Simulation summary

| compound | space group | method | remark | calculated VBM–CBM gap [eV] | experiment |
|---|---|---|---|---|---|
| Na3AuO3 | P42/mnm | r2SCAN meta-GGA | - | 2.3 | - |
| NaPtF6 | P312 | HSE06 hybrid DFT | - | 1.5 | - |
| Ba2Cu15Zn2 | R-3m | r2SCAN meta-GGA | - | 0.0 | - |
| CsNa2(CO3)2 | C2/m | r2SCAN meta-GGA | - | 0.0 | - |
| CuCoIrO6 | P31c | HSE06 hybrid DFT | - | 1.3 | - |
| C7H4BrNO3 | P21/c | HSE06 hybrid DFT | - | 3.5 | - |
| HfTi4N6 | Cmcm | HSE06 hybrid DFT | - | 0.0 | - |
| TlI3 | Pnma | HSE06 hybrid DFT | - | 2.2 | - |
| TlHgAuTe2 | P2/c | r2SCAN+rVV10 | - | 0.0 | - |
| CaRh12B6 | R-3m | r2SCAN meta-GGA | - | 0.0 | - |
| Th2BeSiC | P21/m | r2SCAN meta-GGA | - | 0.0 | - |
| scandium trifluoride | P6/mmm | GW (G₀W₀@r2SCAN) | - | 11.7 | - |
| CaGa4Se7 | Pmn21 | HSE06 hybrid DFT | - | 2.9 | - |
| Mg3Pd4Pt3P2 | Cmmm | HSE06 hybrid DFT | - | 0.0 | - |
| NdMnO3 | Pnma | HSE06 hybrid DFT | 4f levels left out | 1.5 | - |
| K2BeH4 | Pnma | HSE06 hybrid DFT | - | 5.9 | - |
| Sc4Hf2C3S3 | C2/c | HSE06 hybrid DFT | - | 0.0 | - |
| CuMnIn4Se8 | R3m | HSE06 hybrid DFT | - | 0.0 | - |
| Sr(XeF2)3(PF6)2 | C2/m | HSE06 hybrid DFT | - | 5.0 | - |
| Mg2Ag2Sn | P4/mbm | r2SCAN meta-GGA | - | 0.0 | - |
| SrNiPdSn2 | I-4m2 | r2SCAN meta-GGA | - | 0.0 | - |
| FeCo2Ni3 | P21/m | HSE06 hybrid DFT | - | 0.0 | - |
| RbNa2Fe3(P2O7)2Cl | C2/c | HSE06 hybrid DFT | - | 4.2 | - |
| BiSbS3 | C2/m | HSE06 hybrid DFT | - | 1.2 | - |
| KBi(NH3) | Cm | HSE06 hybrid DFT | - | 0.0 | - |
| La2V2N5 | P1 | HSE06 hybrid DFT | - | 1.5 | - |
| Y3SbS6 | Cmc21 | HSE06 hybrid DFT | - | 1.6 | - |
| C7H8O2S | P-1 | HSE06 hybrid DFT | - | 3.5 | - |
| K3Ce2HoS6 | C2/m | r2SCAN+rVV10 | 4f levels left out | 0.9 | - |
| PbAl2(SeO3)4 | P1 | HSE06 hybrid DFT | - | 5.3 | - |
| UPdIn | P-62m | r2SCAN meta-GGA | - | 0.0 | band gap = 0 eV (ZrNiAl type, a metal, no gap) |
| AgNi2AsO6 | R3 | HSE06 hybrid DFT | - | 1.2 | - |